First-principles data

According to harmonic transition-state theory on RPBE//rev-vdW-DF2, the reaction MoCp2Cl2* → Mo(cyclo[CCHCHCHCH])CpCl2* + H* on Mo(110) precovered with 6.8 Cl per nm² (1.75 nm² cell) (remark: an adsorbed state may be short-lived; may be too fast, as any rise to the separated fragments isn't counted; the reactant is unbound in this method, so this means little) has a log10 of the forward rate constant in s⁻¹ (200 °C) of 1.9, a log10 of the forward rate constant in s⁻¹ (300 °C) of 3.7 and a log10 of the forward rate constant in s⁻¹ (400 °C) of 4.9.

At the r²SCAN level, N on O's site with added F near the interface of amorphous HfO2 on amorphous In2O3 (5.5 Å into the amorphous In2O3 from interface 1) (remark: one site in one model; includes a wider rearrangement of the stack; a lower state of another sort isn't counted; an unsure charge correction; its depth differs with its charge; not checked against measurements) shows a binding energy (positive if bound) relative to a free F atom (charge +5 before and after) of 2.53 eV and a binding energy (positive if bound) relative to a free F atom (Fermi level at the CBM of amorphous In2O3) of 3.60 eV.

At the r2SCAN ΔSCF level, an O atom (neighbours Zn at 2.05 Å (which has 5 O), In at 2.13 Å (6 O), In at 2.14 Å (6 O), In at 2.28 Å (6 O); 2.55 Å from the defect) at an O vacancy holding one H (charge -1; as H on metal; the missing O was bonded to 1 In and 3 Zn; nearest metals Zn at 1.3 Å, In at 2.0 Å, Zn at 2.1 Å, Zn at 2.3 Å and Zn at 3.1 Å) in In-Zn-O in the amorphous phase (In:Zn at. ratio 1:3) (remark: not checked against measurements; a learned potential made the glass; it may ionize in a larger cell; metals trap two of the electrons, and in HSE06 such forms are almost never as stable as charge +1; without the cell's charged background, about 0.2 eV higher per unit of positive charge) shows a core-level O 1s binding-energy shift (relative to its element's mean in the defect-free film) of -0.58 eV.

According to transition-state theory on r2SCAN+rVV10, a single Ti adatom at an A step (with a square microfacet) of Re(0001) (remark: this method missed its lab check on barriers; only a scale, as the barrier is under 3 kT) has a rate per path of hopping on the terrace (250 °C) of 2.4e+11 s⁻¹ and a rate per path of hopping on the terrace (400 °C) of 3.9e+11 s⁻¹.

At the HSE06 on r2SCAN+rVV10 geometries level, polar orthorhombic (Pca21) ZrO2 with Sc on 12.5% of the cation sites and compensating vacancies on 3.12% of the O sites (clamped to the polar phase's (001) plane at +2% biaxial strain, in its own lowest orientation, one quasi-random Zr28Sc4O62 cell) (remark: not checked against measurements; the polar phase is strongly distorted) shows a highest filled level relative to the polar Pca21 film's (aligned at the anions) of -0.01 eV and a lowest empty level relative to the polar Pca21 film's (aligned at the anions) of 0.01 eV.

At the PBEsol ΔSCF on r2SCAN+rVV10 geometries level, an O atom (in HO2; bonded to O, and to Ga of the surface; accepting an H bond from O) of the adsorbed product of the step OH* + H2O2 → OOH* + H2O on hydroxylated β-Ga<sub>2</sub>O<sub>3</sub>(010) surface with 5.8 terminal and 5.8 bridging OH groups per nm² (coverage 0.73 per nm²) (remark: not checked against measurements; the product may have lower forms; less sure, as electrons probably drifted into a level that the hole pulls down) shows a core-level O 1s binding-energy shift (relative to O bonded to H and O in gaseous H2O2) of -3.58 eV.

According to r²SCAN, La on Zr's site next to a vacancy of O in HfZrO4 (Pc) (polar orthorhombic phase, Hf and Zr in alternate (001) planes, charge -3, on the O site with 2 Zr at 2.04 to 2.16 Å and 1 Hf at 2.13 Å) (remark: such values missed their lab check) has an initial-state O 1s binding-energy shift from the perfect crystal (one atom 3.1 Å from the defect's centre) of -0.72 eV, an initial-state O 1s binding-energy shift from the perfect crystal (one atom 3.3 Å from the defect's centre) of -0.50 eV, an initial-state O 1s binding-energy shift from the perfect crystal (one atom 3.4 Å from the defect's centre) of -0.60 eV, an initial-state O 1s binding-energy shift from the perfect crystal (one atom 3.5 Å from the defect's centre) of -0.28 eV and an initial-state O 1s binding-energy shift from the perfect crystal (one atom 3.6 Å from the defect's centre) of -0.33 eV.

According to binary-encounter-Bethe (BEB) theory on G0W0 levels//ωB97X-D3(BJ), gaseous SiF(OEt) (name: ethoxofluorosilicon) (remark: this method missed its lab check) has a peak total electron-impact ionization cross section of 11.3 Å².

At the HISS level, As at the Si position adjacent to Cl at the C position in 4H-carborundum (on the hexagonal site of C and the hexagonal site of Si, net spin 0 μB at charge +2 and 1 μB at charge +1, in a metastable form at charge +2) (remark: depends on the cell's size; such barriers missed their lab check, and real ones can be far lower) shows a Marcus capture barrier (hole capture at charge +1) of 1.68 eV.

At the GGA-PBEsol level, Al diffusion along the coincidence interface of Ru(0001) with Si-terminated 3C-SiC(111) (matched at 4:3 surface cells, rotated by 30°, SiC strained by 1.4% and 1.4%) (remark: the same calculation in r2SCAN missed its lab check; an idealized interface; metastable, as the host can rebuild around the defect) shows a segregation energy from its most stable site in bulk Ru (negative if bound) of -0.58 eV.

At the PBEsol on r2SCAN geometries level, Pd at the Si position in titanium monosilicide (Pnma, orthorhombic) (rich limits set by the pure elements or spontaneous vacancies, ignoring other compounds) (remark: not checked against measurements) shows a solution energy (Ti-rich, Pd from bulk Pd) of -0.42 eV and a solution energy (Si-rich, Pd from bulk Pd) of 1.29 eV.

According to LAK on r2SCAN geometries, an O atom (bonded to 4 In at 2.18 to 2.28 Å) (the lower in coupling of 2 such) in In<sub>2</sub>O<sub>3</sub> (amorphous) (defect-free, quenched sample 5) (remark: such values missed their lab check; a learned potential made the glass; the sign means little, as η is near 1) has a quadrupole coupling C_Q of ¹⁷O of -2.17 MHz.

At the r2SCAN+rVV10 level, a rearranged form of bare C54-TiSi<sub>2</sub>(001), after adsorbing 15.3 N per nm² (1.57 nm² cell) (remark: a rebuilt layer, which a real surface needn't reach) shows a mean Bader charge before the modification (lifted surface Ti bonded to 4 N of the added atoms) of 1.28 e, a mean Bader charge after the modification (lifted surface Ti bonded to 4 N of the added atoms) of 1.90 e, a mean length of the intact back bonds to Si before the modification (lifted surface Ti bonded to 4 N of the added atoms) of 2.594 Å and a mean length of the intact back bonds to Si after the modification (lifted surface Ti bonded to 4 N of the added atoms) of 2.658 Å.

At the PBEsol on HSE06 geometries level, In at the Sn position adjacent to H at an interstitial site in rutile tin(IV) oxide (P4<sub>2</sub>/mnm, tetragonal) (charge +1, spin 1/2, about C1 symmetry, nucleus: Sn with 6 O at 2.04 to 2.09 Å, 4.78 Å from the atom with the most spin) shows a net spin on the atom (in its Voronoi cell) of -0.001 electrons.

At the r2SCAN with semicore states level, a Zn atom (bonded to 4 O at 1.92 to 2.02 Å) in In-Zn-O in the amorphous phase (In:Zn at. ratio 1:2) (defect-free, quenched sample 7) (remark: such values missed their lab check; a learned potential made the glass) shows a quadrupole coupling C_Q of ⁶⁷Zn of -14.4 MHz.

At the r2SCAN ΔSCF on r2SCAN+rVV10 geometries level, a C atom (in C10H14IrO4; bonded to H and 2 C; C-C 1.40 Å) of the adsorbed product of the step O-H* + Ir(acac)3 → O-Ir(acac)2* + Hacac on hydroxylated α-Al2O3(0001), with 15.3 bridging OH per nm² (coverage 0.73 per nm²) (remark: not checked against measurements; the product may have lower forms) shows a core-level C 1s binding-energy shift (relative to C bonded to H and 2 C in gaseous Ir(acac)3) of -0.79 eV and an initial-state part of the C 1s shift (relative to C bonded to H and 2 C in gaseous Ir(acac)3) of -0.07 eV.